At the r2SCAN meta-GGA level, tetragonal Co₄Ge₃Mg₃ (P4/nmm, tetragonal) shows a net spin moment of 0.22 Bohr magnetons per atom.
At the HSE06 hybrid DFT level, BaGdYSiTe2 (P3m1) shows a calculated band-gap energy of 0.08 eV.
According to r2SCAN meta-GGA, hexagonal C₅HfW₄ (P6₃/mmc, hexagonal) has a volume of 10.7 A^3/atom.
According to r2SCAN meta-GGA, Zr4TaNbN6 (P-6m2) has a net spin moment of 0.00 Bohr magnetons per atom.